First-principles data

With r2SCAN+rVV10, we obtain for trigonal manganese bromide (space group P3̄m1) a largest atomic magnetic moment of 4.49 μ_B, a μ0M of 0.00 T and an energy gain of the FM state over the most stable alternative spin configuration of -4 meV per magnetic atom. Experimentally, MnBr2 (P-3m1) has an ordered moment of 5 μB (trigonal, for Mn, 1.35 K).
With DFT-r2SCAN, we obtain for a (010)-oriented monoclinic K₃GdBr₆ surface (space group P2₁/c) a surface formation energy of 0.18 J/m2.
Calculations on the (1-12) surface of Bi8In3IrTa3SbO28 (space group P1) with DFT-r2SCAN (remark: may be polar) yield a surface formation energy of 0.88 J/m2.
With DFT-r2SCAN, we obtain for tetragonal Cr₃AsN (space group I4/mcm) a bulk modulus K of 153 GPa.
With DFT-r2SCAN, we obtain for the (0001) surface of ScH2I (space group P-3m1) a surface formation energy of 0.03 J/m2.
Calculations on orthorhombic Li₂CdSnS₄ (space group C222₁) with r2SCAN+rVV10 yield a net magnetization of 0.00 μ_B/atom.
Calculations on a Ga-for-Ge substitution in tetragonal germania with the study of a defect (r2SCAN, against HSE06's band edges, with one trapped carrier's self-interaction removed) yield a defect formation energy E_f (EF at midgap, most favorable chemical potentials) of 0.69 eV.
With DFT-r2SCAN, we obtain for tetragonal BaCa₂Os₄Si₄ (space group I4mm) a net magnetization of 0.00 μ_B/atom.
Calculations on trigonal BaPbSnTeSe₂ (space group P3m1) with an optimally tuned hybrid (PBE-based, with a spin-orbit correction) yield a calculated optimally tuned hybrid-functional separation between the lowest direct gap and the fundamental gap of 0.00 eV.
With DFT-r2SCAN, we obtain for a neutral Ga vacancy in GaSi2As (space group Pmn21) a total magnetic moment difference (cell with one vacancy minus perfect cell) of 0.00 μ_B.
Calculations on rhombohedral calcium metagermanate (space group R3̄) with DFT-HSE06 yield a calculated energy gap of 5.78 eV.
Calculations on a (001)-oriented orthorhombic Ca₂Pd₅Cu₅ surface (space group Pmmm) with DFT-r2SCAN yield a fluorine adsorption energy calculated with the r²SCAN functional of -2.09 eV.
Calculations on monoclinic Y₃NiSn₃ (space group C2/m) with DFT-r2SCAN yield a net magnetization of 0.00 μ_B/atom.
Calculations on A15 niobium with DFT-r2SCAN yield a ΔHf of 0.10 eV atom⁻¹.
With GW (G0W0@HSE06), we obtain for tetragonal Tl₃GaTe₄ (space group I4̄2m) (start: HSE06) a calculated energy gap of 0.59 eV.
With r2SCAN+rVV10, we obtain for orthorhombic Ba₃Bi₂O (space group Cmcm) an elastic shear modulus of 19 GPa and a Young modulus of 47 GPa.
With r2SCAN+rVV10, we obtain for a (001)-oriented tetragonal Hf₃GaGe₄Te surface (space group I4̄m2) a workfunction of 4.91 eV.
Calculations on triclinic CuIn₂(AsF₆)F₈ (space group P1̄) with HSE06+D3 yield an average volume per atom of 14.3 Å3/atom.
With DFT-r2SCAN, we obtain for GdBiV5O14(PO4) (space group P1) a ΔHf of -2.51 eV atom⁻¹.
With DFT-r2SCAN, we obtain for a (112)-oriented tetragonal dysprosium niobate surface (space group I4₁/a) a surface formation energy of 1.21 J/m2.
Calculations on SrIn2As2 (space group P63/mmc) with r2SCAN+rVV10 yield a net magnetization of 0.00 μ_B/atom.
Calculations on a (112̄0)-oriented rhombohedral RbYTeSe surface (space group R3m) with DFT-r2SCAN yield a surface formation energy of 0.50 J/m2.
Calculations on tetragonal Pd₉Zn₉Si₂ (space group I4mm) with DFT-r2SCAN yield an average volume per atom of 14.2 Å3/atom.
Calculations on monoclinic WTc₂Si (space group Cm) with DFT-r2SCAN yield an average volume per atom of 14.3 Å3/atom.